DFT results

RbAgI2 in No. 119 by DFT-r2SCAN -> formation energy -1.13 eV/atom
Hf4TeSe3H4I4 in No. 160 by DFT (LDA) (remark: doubtful: it includes the strain energy of another functional's geometry) -> energy of mixing from HfTeHI and HfSeHI in the R3m structure 2.681 meV/atom
CePd2Al3In5 in No. 8 by DFT-HSE06 (remark: doubtful: it includes the strain energy of another functional's geometry) -> formation energy -0.56 eV/atom
Ni5GeS2 in No. 139 by rMGGAC -> density of states within about 0.2 eV of the Fermi level 0.633 states/eV per atom